When HfPd2Si2 [I4/mmm] is calculated with sX-LDA, the calculated band gap is 0.0 eV.
When a neutral F vacancy (2-fold site) in Ag2AuGaF6 [C2/m] (30-atom cell, from the pure elements) is calculated with SOGGA (remark: doubtful: it includes the strain energy of another functional's geometry), the ΔEf is 3.7 eV.
We ran DFT (PBEsol) on a neutral nitrogen-on-carbon antisite (next to 3 Hf and 3 V) in Hf5VC2N4 [P3m1] (48-atom supercell) (remark: doubtful) and found that its cell spin magnetic moment is 0.183 Bohr magnetons.
When MgHg2Zn2Te5 (100) [Imm2] (film 8.9 angstroms in thickness) is calculated with hybrid DFT (HSE06), the surface energy γ is 0.2 J m-2.
When a neutral titanium vacancy (15-fold site) in Ti7Nb3Ga3Sb3 [P-62m] (32-atom supercell, referenced to the pure elements) is calculated with DFT (r2SCAN), the ΔEf is 1.6 eV.
We ran DFT (PBEsol) on Ti5NbCo4 [P4/mmm] and found that its calculated band gap is 0.0 eV.
When a substitutional cadmium impurity at the silicon site (6-fold site) in benitoite-type BaSi4O9 (1 of 8 replaced) is calculated with hybrid DFT (HSE06), the calculated largest energy gap near the Fermi level is 4.999 eV, the calculated HOMO-LUMO gap is 0.966 eV, the cell spin magnetic moment is 2 Bohr magnetons and the maximum spin magnetic moment on a single atom is 0.256 Bohr magnetons.
When Pb4SnS5 (110) [I4/m] (film 6.6 angstroms in thickness) is calculated with hybrid DFT (HSE06), the mean NN distance is 2.716 Å, the extent of the slab's atomic coordinates along the surface normal is 4.921 Å and the separation of the closest pair of atoms is 2.694 Å.
When a neutral Mn interstitial in KMnCl3 [P21/m] (30-atom cell, from the pure elements) is calculated with hybrid DFT (HSE06) (remark: not the ground state; doubtful: it includes the strain energy of another functional's geometry), the ΔEf is 2.9 eV.
When a neutral titanium vacancy (next to 3 C and 3 N) in HfTi3C2N2 [R-3m] (32-atom supercell, referenced to the pure elements) is calculated with hybrid DFT (HSE06) (remark: doubtful: it includes the strain energy of another functional's geometry), the ΔEf is 6.2 eV.
When Mg4Ag5AuInHg [P2/m] is calculated with GAM, the DOS within ~0.4 eV of EF is 0.263 states/eV per atom and the enthalpy of mixing ΔH_mix from the P2/m end members Mg4Ag6InHg and Mg4Au6InHg is -0.657 meV atom⁻¹.
When S substituting for O (site 1 of 4) in CaGa4O7 [C2/c] (1 in 14) is calculated with r2SCAN+D3(BJ)-ATM, the calculated largest energy gap near the Fermi level is 2.369 eV and the calculated HOMO-LUMO gap is 2.369 eV.
We ran DFT (PBEsol) on Zr3Cr2N5 (100) [C2/m] (film 8.8 angstroms in thickness) and found that its calculated band gap is 0.0 eV.
We ran hybrid DFT (HSE06) on a substitutional hafnium impurity at the lanthanum site in LaYZnAl [F-43m] (1 of 8 replaced) and found that its DOS within ~0.4 eV of EF is 0.533 states/eV per atom.
When a neutral zirconium-on-hafnium antisite (5-fold site) in a sheet of Hf4ZrS8Te2 (30-atom supercell, referenced to the pure elements) is calculated with DFT (r2SCAN), the ΔEf is 0.0 eV.
When TiW (110) [Cmme] (film 3.9 angstroms in thickness) is calculated with PET-OMAD-S (machine-learned potential), the surface energy γ is 2.7 J m-2.
We ran hybrid DFT (HSE06) on Mg5Cu (10-10) [P-62m] (film 13.8 angstroms in thickness) (remark: doubtful) and found that its DOS within ~0.2 eV of EF is 0.360 states/eV per atom.
We ran PET-OMat-S (machine-learned potential) on TaMoFe4 [P-3m1] and found that its G_Hill is 84.67 GPa, its isotropic Young's modulus in the Voigt–Reuss–Hill (VRH) scheme is 215.1 GPa, its C11 is 272.4 GPa, its C12 is 88.25 GPa, its C13 is 100.8 GPa and its C33 is 278.8 GPa.
When the (10-10) surface of Rb2LiRhBr6 [P-3m1] (6.3 Å film) is calculated with DFT (r2SCAN), the surface energy γ is 0.1 J m-2.
We ran DFT (PBEsol) on a substitutional antimony impurity at the tin site in Ba3Pt4Sn4 [I-43m] (dopant: Sb, 25%) and found that its DOS within ~0.4 eV of EF is 0.547 states/eV per atom.
When a substitutional aluminum impurity at the silicon site (site 2 of 3) in SrSi6 [Cmcm] (1 of 36 replaced) is calculated with r2SCAN+rVV10, the ΔE_sub is -0.3 eV.
When a substitutional bismuth impurity at the cobalt site in CsCl-type TiCo (1 of 16 replaced) is calculated with DFT (PBEsol), the DOS within ~0.4 eV of EF is 1.140 states/eV per atom, the degree of spin polarisation around EF is 4.36 % and the maximum spin magnetic moment on a single atom is 0.885 Bohr magnetons.
We ran DFT (PBEsol) on the (101) surface of Mg4ZnIn5 [P4/mmm] (12.6 Å film) and found that its mean NN distance is 3.002 Å, its extent of the slab's atomic coordinates along the surface normal is 12.05 Å and its separation of the closest pair of atoms is 2.632 Å.
When WFe2Al (110) [P4/mmm] (film 4.0 angstroms in thickness) is calculated with HSEsol, the calculated band gap is 0.0 eV.
We ran hybrid DFT (HSE06) on GdCoB2 [Cc] and found that its magnetic moment per atom is 1.7 Bohr magnetons per atom.
We ran rev-vdW-DF2 on Cu4As (101) [I4/m] (film 9.3 angstroms in thickness) (remark: doubtful: it includes the strain energy of another functional's geometry) and found that its surface energy γ is 1.2 J m-2.
When N substituting for O (site 6 of 6) in MnI2O6 [P21] (8.33% N) is calculated with DFT (r2SCAN) (remark: not the ground state; doubtful), the lattice parameter b is 5.073 Å, the mean dopant–nearest-neighbour distance is 1.882 Å and the change in average atomic volume is -2.701 %.
We ran PET-MAD-S 1.6 (machine-learned potential) on a substitutional silicon impurity at the carbon site (site 2 of 3) in Ta4TiC5 [R-3m] (1 of 20 replaced) and found that its ΔE_sub is 3.4 eV.
We ran DFT (PBEsol) on Ti2Nb2MoNi [P4mm] and found that its DOS within ~0.4 eV of EF is 1.077 states/eV per atom, its G_Hill is 38.22 GPa, its isotropic Young's modulus in the Voigt–Reuss–Hill (VRH) scheme is 106.9 GPa, its enthalpy of mixing ΔH_mix from the P4/mmm end members Ti4MoNi and Nb4MoNi is -19.51 meV atom⁻¹, its Poisson's ratio from the Hill-averaged bulk and shear moduli is 0.399 and its vL (polycrystal) is 5.384 km s⁻¹.
When CdSnCl6 (11-20) [R-3] (film 9.4 angstroms in thickness) is calculated with hybrid DFT (HSE06), the ionization potential (IP) is 8.5 eV.
When CaAg2S2 (10-11) [P-3m1] (film 9.5 angstroms in thickness) is calculated with DFT (r2SCAN), the calculated band gap is 1.5 eV.
We ran DFT (PBEsol) on AgBi2F8 (110) [C2/m] (film 10.5 angstroms in thickness) and found that its surface energy γ is 0.4 J m-2.